Calculated properties

Crystal, Space group, Case, Theory, Result
Cl2Cu4La5O4P4, "I4/mmm, #139", -, r2SCAN, lattice constant a 4.063 Å; lattice constant c 40.90 Å
Pd2Sn, Pnma, "Au substituting for Sn, 1 in 8", r2SCAN, lattice constant a 5.700 Å; lattice constant b 4.259 Å; lattice constant c 8.241 Å; mean distance from the doped site to its 10 nearest neighbours 2.832 Å; change in volume per atom -0.804 %
Mg2SiO4, Cmc21, "Re substituting for Mg (4-fold site), 1 in 12", r2SCAN, lattice constant a 2.775 Å; lattice constant b 9.395 Å; lattice constant c 9.591 Å; mean distance from the doped site to its 4 nearest neighbours 2.047 Å; change in volume per atom 3.003 %
Br3CuFeI, "P1, #1", "Se at the Br position (SeBr) (site 2 of 3), 1 out of 12", r2SCAN, lattice constant a 5.815 Å; lattice constant b 5.895 Å; lattice constant c 6.798 Å; mean distance from the doped site to its 2 nearest neighbours 2.283 Å; change in volume per atom -1.206 %